wurtzite AlAs in P63mc, (10-10) surface, 7.0 Å film
functional: PBE
electron affinity (EA): 3.77 eV
experiment: AlAs (zincblende, F-43m): electron affinity 3.5 eV (298 K)

tetragonal Al₂Sc₃N₅ in No. 139, (110)-oriented surface, 6.5 Å thin film
functional: PBE
electron affinity (EA): 2.62 eV

SrCu2S2 in I4/mmm, (101) surface, 10.7 Å film
functional: r2SCAN0
electron affinity (EA): 2.98 eV

monoclinic Sn₂Ge₆S₃Se₅ in No. 6, 2D sheet, 1L nanosheet
functional: rev-vdW-DF2
electron affinity (EA): 3.82 eV

thortveitite (Sc₂Si₂O₇), (110)-oriented surface, 10.2 Å thin film
functional: PBE
electron affinity (EA): 3.08 eV

Ga5P2As2Sb in Cm, (010) surface, 6.0 Å film
functional: PBE0@PBE
electron affinity (EA): 4.28 eV

tetragonal In₂PAs in No. 122, (110)-oriented surface, 6.3 Å thin film
functional: HSE06@PBE
electron affinity (EA): 4.37 eV

orthorhombic SnO in No. 31, 2D sheet, 1L nanosheet
functional: HSE06@PBE
electron affinity (EA): 2.71 eV
experiment: SnO (P4/nmm): electron affinity 3.8 eV (printed film about 4 nm thick, UPS)

ZrO2 in P42/nmc, (100) surface, 5.4 Å film
functional: PBE
electron affinity (EA): 1.99 eV
experiment: ZrO2 (phase not stated): electron affinity 2.07 eV

AlN, (110) film, about 11 Å thick, with Sc for the outermost Al
functional: PBEsol
electron affinity (EA): 1.87 eV

r-BN, 2D sheet, 1L nanosheet
functional: rev-vdW-DF2
electron affinity (EA): 1.68 eV
experiment: BN (cubic, F-43m): electron affinity -0.3 eV

rhombohedral CdCl₂ in No. 166, 2D sheet, 1L nanosheet
functional: r2SCAN+rVV10
electron affinity (EA): 3.69 eV